Simulation summary

Task: estimate the PET-OMat-S (machine-learned potential) result for YIn2N3 in #164.
Answer: lowest ω_opt(Γ) (< 0 if imaginary) 95.04 cm^-1

Q: What does PBEsol give for a sheet of BiSbSe3 (+4% biaxial strain in its plane)?
A: The lowest ω_opt(Γ) (< 0 if imaginary) is 43.87 cm^-1.

Q: What does PBE+D3(BJ) give for ordered Cd0.5Zn0.5S0.5Se0.5 in #156?
A: The lowest ω_opt(Γ) (< 0 if imaginary) is 33.38 cm^-1.

Q: What does MACE-MPA-0 (machine-learned potential) give for Ta2MoSi6 in #21?
A: The lowest ω_opt(Γ) (< 0 if imaginary) is 133.1 cm^-1.

Q: What does PET-OMat-S (machine-learned potential) give for Co6Ir in #164?
A: The lowest ω_opt(Γ) (< 0 if imaginary) is 32.41 cm^-1.

Task: estimate the PBEsol result for In3AlO6 in R3.
Answer: lowest ω_opt(Γ) (< 0 if imaginary) 132.3 cm^-1

Task: estimate the PBE result for HfTaN2 in #187 (keeping the HfWN2 lattice).
Answer: lowest ω_opt(Γ) (< 0 if imaginary) 121.1 cm^-1

Task: estimate the r²SCAN+rVV10 result for In3GaSe3S in P3m1 (+1.5% biaxial strain in the (0001) plane).
Answer: lowest ω_opt(Γ) (< 0 if imaginary) 19.57 cm^-1